First-principles data

When tetragonal Ta₃W₂ in I4/mmm is calculated with DFT-PBEsol, the density of states within about 0.2 eV of the Fermi energy is 0.854 states/eV per atom.

We ran hybrid DFT (HSE06) on tetragonal Au₆PdZn in I4/mmm (remark: doubtful) and found that its density of states within about 0.2 eV of the Fermi energy is 0.278 states/eV per atom.

We ran MS-B86bl on cubic PtTi₃ in Pm-3n ((111) plane strained biaxially by +2%) and found that its density of states within about 0.2 eV of the Fermi energy is 1.212 states/eV per atom, its E(ε) − E(0) is 7.698 meV atom⁻¹ and its mean biaxial stress (tension positive) is 4.278 GPa.

We ran SOGGA on monoclinic AgAu₄In in C2/m and found that its density of states within about 0.2 eV of the Fermi energy is 0.322 states/eV per atom.